Computed values

At the HSE06 level, an adatom of Al on free-standing monolayer SnO shows a most stable charge state for EF at midgap of 0.00 e, a most positive stable charge state of 1 e and a smallest stable q (signed) of -1 e.
At the HSE06 on r2SCAN geometries level, a Zn atom (bonded to 4 O at 1.93 to 1.99 Å) in non-crystalline In–Ga–Zn oxide with [In]:[Ga]:[Zn] = 2:1:3 (quenched structure 4, no defects) (remark: such values missed their lab check; a learned potential made the glass) shows a ⁶⁷Zn quadrupole coupling C_Q (eQV_zz/h) of -10.1 MHz.
At the r2SCAN level, a Ga atom (bonded to 4 O; to 5 O without the defect; 2.38 Å from the defect) at an O vacancy holding one H (charge +1; as H on metal; the missing O was bonded to 1 In, 1 Ga and 2 Zn; nearest metals Zn at 1.9 Å, Zn at 2.0 Å, Ga at 2.4 Å, In at 2.4 Å and Zn at 2.9 Å) in non-crystalline In–Ga–Zn oxide with [In]:[Ga]:[Zn] = 1:3:6 (remark: such values missed their lab check; a learned potential made the glass) shows a nuclear quadrupole coupling constant C_Q of ⁷¹Ga of 29.6 MHz and an EFG asymmetry parameter η of 0.19.
According to LAK on r2SCAN geometries, cubic ZnS (F-43m) with Br on 1.56% of the S sites (4.0×10²⁰ cm⁻³) (periodic array of neutral dopants, at the undoped r2SCAN lattice, no spin-orbit coupling) (remark: not checked against measurements) has an impurity potential seen by electrons 0.81 eV from EC at a crystal momentum transfer of 0.51 Å⁻¹ (rms matrix element × V_cell) of 83 eV Å³.
At the PBEsol ΔSCF on r2SCAN+rVV10 geometries level, an O atom (bonded to H and C, and to Ti of the surface) of intact adsorbed EtOH on clean anatase-TiO2(101) slab (areal coverage of 0.86 per square nanometer) (remark: not checked against measurements) shows an O 1s core-electron binding-energy shift with respect to O bonded to H and C in gaseous C2H5OH of -0.02 eV.
At the rev-vdW-DF2//r2SCAN+rVV10 level, diamond(111), with one H on each top C atom, after adsorbing 18.3 O per nm² (0.88 nm² cell) (remark: r2SCAN+rVV10 missed its lab check on level shifts) shows a vacuum level shift relative to the unmodified surface, referenced to the electrostatic potential deep in the slab of 1.87 eV.
At the r2SCAN+rVV10//rev-vdW-DF2 level, the dissociation of adsorbed (CH3)3CNH2 into adsorbed CH3C(CH2)(CH3)NH2 and H on C2H5-precovered Ru(0001) (4.9 C2H5 per nm²) (surface cell area 1.02 nm²) (remark: the same calculation in rev-vdW-DF2 missed its lab check on clean surfaces' barriers; the layer has a lower arrangement that the search missed; the layer rearranges into a higher form than its reference, and a lower one may exist; the search may have missed a lower arrangement of the layer; any barrier to entering the layer is left out) shows an ETS relative to the gas-phase reactant of 0.05 eV.
At the r2SCAN+rVV10//rev-vdW-DF2 level, the reaction Al(C2H5)2(EtCp)* → Al(C2H5)(EtCp)* + C2H5* on Al-terminated NiAl(100) (remark: this method puts whole depositions too far uphill; an adsorbate's ring lies on the surface, and has nearly left its metal) shows a ΔE_rxn (species adsorbed separately) of -0.25 eV.
At the HSE06 on r2SCAN geometries level, an O atom (bonded to 2 In and 2 Ga; 2.73 Å from the defect) at an O vacancy holding two H (charge +2; as one H on metal and a hydroxyl; the missing O was bonded to 2 In, 1 Ga and 1 Zn; nearest metals Zn at 1.8 Å, Ga at 1.9 Å, In at 2.8 Å, In at 2.8 Å and In at 3.2 Å) in non-crystalline In–Ga–Zn oxide with [In]:[Ga]:[Zn] = 3:2:1 (remark: such values missed their lab check; a learned potential made the glass) shows a ¹⁷O C_Q of -2.61 MHz.
At the LAK on r2SCAN geometries level, an O atom (bonded to 4 In; 2.60 Å from the defect) at an O vacancy holding two H (charge +2; as one H on metal and a hydroxyl; the missing O was bonded to 4 In; nearest metals In at 2.1 Å, In at 2.3 Å, In at 2.5 Å, In at 2.6 Å and Ga at 3.3 Å) in non-crystalline In–Ga–Zn oxide with [In]:[Ga]:[Zn] = 4:1:1 (remark: such values missed their lab check; a learned potential made the glass) shows a ¹⁷O C_Q of -2.85 MHz.
According to r2SCAN, an O atom (bonded to 3 Ga; 3.43 Å from the defect) at an O vacancy (charge 0; the missing O was bonded to 3 Ga; nearest metals Ga at 1.4 Å, Ga at 1.5 Å, Ga at 2.8 Å, Ga at 3.2 Å and Ga at 3.3 Å) in Ga2O3 in the amorphous state (remark: such values missed their lab check; a learned potential made the glass) has a ¹⁷O C_Q of 5.52 MHz and an EFG asymmetry parameter η of 0.24.
At the PBEsol level, GB diffusion of Ge in the Σ5 (210)[001] symmetric tilt GB of fcc Ir (remark: the same calculation in r2SCAN missed its lab check) shows a migration energy of the Ge–vacancy pair on Ir sites along [001] of 1.52 eV, a migration energy of the Ge–vacancy pair on Ir sites along [1-20] of 2.05 eV, a migration activation energy Em of interstitial(cy) Ge parallel to [001] of 1.35 eV and a migration activation energy Em of interstitial(cy) Ge parallel to [1-20] of 2.29 eV.